Calculated properties

crystal & system & functional & remark & impurity segregation energy, bulk Ir interstitial site as zero (negative = exothermic segregation) [eV] \\
\hline
B segregated at the Σ3 (111)[1$\bar{1}$0] symmetric tilt grain boundary in fcc Ir & substituting for Ir 0.8 Å from the boundary plane, one solute atom per 0.77 nm² & r2SCAN & this method missed its lab check; the solute relaxes over 1 Å off that site & 0.50 \\